Calculated properties

Bi<sub>2</sub>WO<sub>6</sub> (bismuth tungsten oxide) (C2/m) by B1WC => calculated smallest direct gap 3.315 eV
Ru<sub>7</sub>PdGe<sub>4</sub> (P-3m1) by optPBE-vdW (remark: doubtful: it includes the strain energy of another functional's geometry) => formation energy 0.03 eV per atom
C<sub>4</sub>H<sub>6</sub>Cl<sub>10</sub>Si<sub>4</sub> (P-1) by revTPSS (remark: doubtful: it includes the strain energy of another functional's geometry) => formation energy -0.75 eV per atom
Ni<sub>2</sub>PtFe<sub>5</sub> (I4/mmm) by PET-OMat-S (machine-learned potential) => lowest optical phonon at the zone centre (negative if imaginary) 94.92 cm⁻¹
ZrMnRhGe (F-43m) by GGA-PBEsol => formation energy -0.50 eV per atom
ordered Ga<sub>0.8</sub>Al<sub>0.2</sub>Sb (Cm), under uniaxial strain of -0.75% in the [0001] direction by r²SCAN => longest distance from Ga to its first shell of neighbours 2.660 Å, mean transverse strain 0.140 %
Al<sub>4</sub>In<sub>2</sub>P<sub>5</sub>Sb (P3m1) by PET-MAD-S 1.6 (machine-learned potential) => formation energy -0.50 eV per atom
C<sub>10</sub>H<sub>10</sub>I<sub>2</sub>N<sub>2</sub>Pd (C2/m) by HSE (remark: doubtful) => electron effective mass 0.81 electron masses